Simulation summary

Crystal; Case; Method; Remark; C_Q(¹⁷O) [MHz]
non-crystalline In-Ga oxide of metal composition In:Ga = 2:1; O atom (bonded to 3 In and 1 Ga at 2.02 to 2.28 Å), defect-free, melt-quenched sample 7; HSE06 on r2SCAN geometries; "such values missed their lab check; a learned potential made the glass"; 2.04
amorphous phase of In-Ga-Zn-O with 2:3:1 cation stoichiometry; "O atom (bonded to 1 In and 2 Ga; to 3 Ga without the defect; 3.76 Å from the defect) at interstitial H (charge -1; as a hydroxyl; nearest metals Ga at 2.1 Å, Ga at 2.3 Å, In at 2.4 Å, Zn at 2.7 Å and Zn at 3.2 Å)"; HSE06 on r2SCAN geometries; "such values missed their lab check; a learned potential made the glass; the structure isn't a minimum in HSE06; metals trap two of the electrons, and in HSE06 such forms are almost never as stable as charge +1"; 4.90